compound, system, functional, remark, isotropic ¹¹⁵In hyperfine coupling (mean over the 3 sites where it's bonded to 4 O and 1 H) [MHz], ⟨A_iso⟩ for ¹¹⁵In over the 3 sites bonded to 5 O [MHz]
reduced-density amorphous InGaZnO4 (ρ = 5.53 g cm⁻³), metal with the most spin at an O vacancy holding one H (charge 0; with one electron trapped on metals), r²SCAN, not checked against measurements; a learned potential made the glass; this method's Ga and In couplings were 30 to 70% too small in two measured radicals; the isotropic part lacks core polarization; such forms are almost never the stable ones; most sites may ionize in a larger cell; some sites aren't minima in HSE06, 4260, 3716